Computed values

With r2SCAN, we obtain for Zr diffusion along the coincidence interface of Cu(001) with TiN(001) (matched at 13:9 surface cells, rotated by 33.7°, TiN strained by 1.5% and 1.5%) (remark: this method missed its lab check; an idealized interface) a segregation energy from its most stable site in bulk Cu (negative if bound) of -1.46 eV.

With rev-vdW-DF2, we obtain for Ag diffusion along the coincidence interface of Cu(111) with two sheets of graphene (matched at 12:13 surface cells, rotated by 16.1°, graphene strained by -1.5% and -1.5%) (remark: the same calculation in r2SCAN missed its lab check; an idealized interface) a segregation energy from its most stable site in bulk Cu (negative if bound) of -0.46 eV.

Calculations on Zn diffusion along the Cu(111)/Ru(0001) coincidence interface (near-coincidence match 13:12, rotated through 16.1°, Ru layer strained in plane by -2.7% and -2.7%) with r2SCAN (remark: this method missed its lab check; an idealized interface) yield a segregation energy from its most stable site in bulk Cu (negative if bound) of -0.13 eV.

Calculations on O diffusion along the coincidence interface of Cu(111) with Al-terminated wurtzite AlN(0001) (matched at 13:9 surface cells, rotated by 13.9°, AlN strained by -2.2% and -2.2%) with PBEsol (remark: the same calculation in r2SCAN missed its lab check; an idealized interface) yield a segregation energy from its most stable site in bulk Cu (negative if bound) of -2.50 eV.

Calculations on Zn at the Σ13 (510)[001] symmetric tilt grain boundary in fcc Cu (1.02 solute atoms per nm²) with PBEsol (remark: the same calculation in r2SCAN missed its lab check) yield a segregation energy from its most stable site in bulk Cu (negative if bound) (most stable site) of -0.23 eV.

Calculations on Al diffusion along the coherent interface of Cu(111) with two sheets of h-BN (1:1 supercell match, relative rotation 0°, with the strain (0.7% and 0.7%) applied to BN) with RPBE+D4 (remark: the same calculation in r2SCAN missed its lab check; an idealized interface) yield a segregation energy from its most stable site in bulk Cu (negative if bound) of -0.10 eV.